DFT results

* PaHg3Te2Cl6 in P21/c: r2SCAN+rVV10 magnitude of the spin contribution to the protactinium magnetic moment in the presence of SOC 0.85 Bohr magnetons, total spin magnetic moment with spin-orbit coupling 0.93 μB per formula unit
* GdAu2In in Fm-3m: r2SCAN meta-GGA magnitude of the spin contribution to the gadolinium magnetic moment in the presence of SOC 7.05 Bohr magnetons